Computed values

According to LAK, Bi2 Pt3 S2 (I2$_{1}$3, No. 199) (geometry optimized at the r²SCAN level) has a ρ₀λ product (constant mean free path approximation) of 36.1 ×10⁻¹⁶ Ω m².
At the HSE level, In2 Ir1 (Fddd, No. 70) (structure optimized with r2SCAN, axes chosen so that c > b > a) shows a resistivity–mean free path product for transport along a, constant-λ approximation of 12.0 ×10⁻¹⁶ Ω m², a (ρ₀λ)_b, constant mean free path of 16.8 ×10⁻¹⁶ Ω m², a c-axis ρ₀λ figure of merit in the constant-mean-free-path approximation of 15.1 ×10⁻¹⁶ Ω m² and a ρλ product (constant mean free path, from the direction-averaged conductivity) of 14.3 ×10⁻¹⁶ Ω m².
According to HSE, Ag2 In1 Mg1 (Fm$\bar{3}$m, No. 225) (remark: not checked against measurements; the lattice has imaginary phonons at 295 K in one or more functionals) has a ρ₀λ product (constant mean free path approximation) of 12.2 ×10⁻¹⁶ Ω m².
According to r2SCAN + SOC, Al1 Au1 Y1 (Pnma, No. 62) (structure optimized with r2SCAN, axes chosen so that c > a > b) has a resistivity–mean free path product for transport along a, constant-λ approximation of 34.2 ×10⁻¹⁶ Ω m², a (ρ₀λ)_b, constant mean free path of 11.3 ×10⁻¹⁶ Ω m², a c-axis ρ₀λ figure of merit in the constant-mean-free-path approximation of 31.1 ×10⁻¹⁶ Ω m² and a ρλ product (constant mean free path, from the direction-averaged conductivity) of 20.0 ×10⁻¹⁶ Ω m².
According to LAK, Sn5 Sr3 (Cmcm, No. 63) (structure optimized with r2SCAN, axes chosen so that c > a > b) has a resistivity–mean free path product for transport along a, constant-λ approximation of 47.1 ×10⁻¹⁶ Ω m², a (ρ₀λ)_b, constant mean free path of 28.4 ×10⁻¹⁶ Ω m², a c-axis ρ₀λ figure of merit in the constant-mean-free-path approximation of 27.6 ×10⁻¹⁶ Ω m² and a ρλ product (constant mean free path, from the direction-averaged conductivity) of 32.4 ×10⁻¹⁶ Ω m².
At the GGA-PBEsol level, Na1 Si6 (Cmcm, No. 63) (structure optimized with r2SCAN, axes chosen so that c > b > a) shows a resistivity–mean free path product for transport along a, constant-λ approximation of 13.2 ×10⁻¹⁶ Ω m², a (ρ₀λ)_b, constant mean free path of 58.3 ×10⁻¹⁶ Ω m², a c-axis ρ₀λ figure of merit in the constant-mean-free-path approximation of 27.3 ×10⁻¹⁶ Ω m² and a ρλ product (constant mean free path, from the direction-averaged conductivity) of 23.1 ×10⁻¹⁶ Ω m².
At the r²SCAN level, Au2HfAl (Fm-3m) (r2SCAN structure) (remark: the lattice has imaginary phonons at 295 K in one or more functionals) shows a ρ₀λ product (constant mean free path approximation) of 13.6 ×10⁻¹⁶ Ω m².
At the LAK level, PtSn4 (Ccce) (r2SCAN structure, axes c < a < b) shows a resistivity–mean free path product for transport along a, constant-λ approximation of 32.4 ×10⁻¹⁶ Ω m², a (ρ₀λ)_b, constant mean free path of 25.9 ×10⁻¹⁶ Ω m², a c-axis ρ₀λ figure of merit in the constant-mean-free-path approximation of 27.8 ×10⁻¹⁶ Ω m² and a ρλ product (constant mean free path, from the direction-averaged conductivity) of 28.4 ×10⁻¹⁶ Ω m².
At the LAK level, In2 Li1 Pd1 (Fm$\bar{3}$m, No. 225) (remark: not checked against measurements) shows a ρ₀λ product (constant mean free path approximation) of 12.5 ×10⁻¹⁶ Ω m².
According to r2SCAN + SOC, Ba1 Ge3 Pd1 (I4mm, No. 107) (geometry optimized at the r²SCAN level) has a resistivity–mean free path product for transport along a, constant-λ approximation of 14.4 ×10⁻¹⁶ Ω m², a c-axis ρ₀λ figure of merit in the constant-mean-free-path approximation of 22.3 ×10⁻¹⁶ Ω m² and a ρλ product (constant mean free path, from the direction-averaged conductivity) of 16.3 ×10⁻¹⁶ Ω m².
At the HSE level, MoNiP (P-62m) (r2SCAN structure) shows a resistivity–mean free path product for transport along a, constant-λ approximation of 16.3 ×10⁻¹⁶ Ω m², a c-axis ρ₀λ figure of merit in the constant-mean-free-path approximation of 18.0 ×10⁻¹⁶ Ω m² and a ρλ product (constant mean free path, from the direction-averaged conductivity) of 16.8 ×10⁻¹⁶ Ω m².
At the r²SCAN level, rutile osmium(IV) oxide (geometry optimized at the r²SCAN level) shows a resistivity–mean free path product for transport along a, constant-λ approximation of 15.6 ×10⁻¹⁶ Ω m², a c-axis ρ₀λ figure of merit in the constant-mean-free-path approximation of 19.3 ×10⁻¹⁶ Ω m² and a ρλ product (constant mean free path, from the direction-averaged conductivity) of 16.7 ×10⁻¹⁶ Ω m².
At the r2SCAN + SOC level, Ge1 Ir1 Sc1 (Pnma, No. 62) (structure optimized with r2SCAN, axes chosen so that c > a > b) shows a resistivity–mean free path product for transport along a, constant-λ approximation of 71.8 ×10⁻¹⁶ Ω m², a (ρ₀λ)_b, constant mean free path of 50.3 ×10⁻¹⁶ Ω m², a c-axis ρ₀λ figure of merit in the constant-mean-free-path approximation of 43.1 ×10⁻¹⁶ Ω m² and a ρλ product (constant mean free path, from the direction-averaged conductivity) of 52.6 ×10⁻¹⁶ Ω m².
At the r²SCAN level, Li2MgIn (Fm-3m) (r2SCAN structure) shows a ρ₀λ product (constant mean free path approximation) of 11.7 ×10⁻¹⁶ Ω m².
At the LAK level, Cu4 Si4 Y3 (Immm, No. 71) (structure optimized with r2SCAN, axes chosen so that c > b > a) shows a resistivity–mean free path product for transport along a, constant-λ approximation of 21.7 ×10⁻¹⁶ Ω m², a (ρ₀λ)_b, constant mean free path of 30.4 ×10⁻¹⁶ Ω m², a c-axis ρ₀λ figure of merit in the constant-mean-free-path approximation of 50.1 ×10⁻¹⁶ Ω m² and a ρλ product (constant mean free path, from the direction-averaged conductivity) of 30.3 ×10⁻¹⁶ Ω m².
According to LAK, In1 Mg3 (P6$_{3}$/mmc, No. 194) (geometry optimized at the r²SCAN level) has a resistivity–mean free path product for transport along a, constant-λ approximation of 10.5 ×10⁻¹⁶ Ω m², a c-axis ρ₀λ figure of merit in the constant-mean-free-path approximation of 9.96 ×10⁻¹⁶ Ω m² and a ρλ product (constant mean free path, from the direction-averaged conductivity) of 10.3 ×10⁻¹⁶ Ω m².
According to HSE, Au1 Mg3 (P6$_{3}$/mmc, No. 194) (geometry optimized at the r²SCAN level) has a resistivity–mean free path product for transport along a, constant-λ approximation of 12.9 ×10⁻¹⁶ Ω m², a c-axis ρ₀λ figure of merit in the constant-mean-free-path approximation of 20.1 ×10⁻¹⁶ Ω m² and a ρλ product (constant mean free path, from the direction-averaged conductivity) of 14.7 ×10⁻¹⁶ Ω m².
At the r2SCAN + SOC level, Al4 Ca1 (I4/mmm, No. 139) (remark: not checked against measurements) shows a resistivity–mean free path product for transport along a, constant-λ approximation of 15.6 ×10⁻¹⁶ Ω m², a c-axis ρ₀λ figure of merit in the constant-mean-free-path approximation of 37.2 ×10⁻¹⁶ Ω m² and a directionally averaged resistivity–mean free path product, constant-λ approximation of 19.3 ×10⁻¹⁶ Ω m².
According to GGA-PBEsol, C4 Rh1 Sc3 (Immm, No. 71) (structure optimized with r2SCAN, axes chosen so that c > b > a) (remark: the lattice has imaginary phonons at 295 K in one or more functionals) has a resistivity–mean free path product for transport along a, constant-λ approximation of 13.1 ×10⁻¹⁶ Ω m², a (ρ₀λ)_b, constant mean free path of 11.3 ×10⁻¹⁶ Ω m², a c-axis ρ₀λ figure of merit in the constant-mean-free-path approximation of 79.6 ×10⁻¹⁶ Ω m² and a ρλ product (constant mean free path, from the direction-averaged conductivity) of 16.9 ×10⁻¹⁶ Ω m².
According to LAK, GeP3 (R-3m) (r2SCAN structure) has a resistivity–mean free path product for transport along a, constant-λ approximation of 27.5 ×10⁻¹⁶ Ω m², a c-axis ρ₀λ figure of merit in the constant-mean-free-path approximation of 16.5 ×10⁻¹⁶ Ω m² and a ρλ product (constant mean free path, from the direction-averaged conductivity) of 22.5 ×10⁻¹⁶ Ω m².
According to r2SCAN + SOC, CaCu5-type SrCu$_{5}$ (P6/mmm, No. 191) (remark: not checked against measurements) has a resistivity–mean free path product for transport along a, constant-λ approximation of 14.3 ×10⁻¹⁶ Ω m², a c-axis ρ₀λ figure of merit in the constant-mean-free-path approximation of 7.23 ×10⁻¹⁶ Ω m² and a directionally averaged resistivity–mean free path product, constant-λ approximation of 10.8 ×10⁻¹⁶ Ω m².
At the HSE level, Rh1 Sn1 (P2$_{1}$3, No. 198) (geometry optimized at the r²SCAN level) shows a ρ₀λ product (constant mean free path approximation) of 51.5 ×10⁻¹⁶ Ω m².
At the r2SCAN + SOC level, Ge2 Ni1 Sr1 (Cmcm, No. 63) (DFT-r2SCAN optimised structure, c$_{0}$ < a$_{0}$ < b$_{0}$) shows a resistivity–mean free path product for transport along a, constant-λ approximation of 13.6 ×10⁻¹⁶ Ω m², a (ρ₀λ)_b, constant mean free path of 24.1 ×10⁻¹⁶ Ω m², a c-axis ρ₀λ figure of merit in the constant-mean-free-path approximation of 9.86 ×10⁻¹⁶ Ω m² and a ρλ product (constant mean free path, from the direction-averaged conductivity) of 13.8 ×10⁻¹⁶ Ω m².
According to r²SCAN, 1T-Nb$_{2}$CS$_{2}$ (geometry optimized at the r²SCAN level) (remark: without dispersion, so weakly bound layers or chains may lie too far apart) has a resistivity–mean free path product for transport along a, constant-λ approximation of 13.6 ×10⁻¹⁶ Ω m², a c-axis ρ₀λ figure of merit in the constant-mean-free-path approximation of 313 ×10⁻¹⁶ Ω m² and a ρλ product (constant mean free path, from the direction-averaged conductivity) of 19.9 ×10⁻¹⁶ Ω m².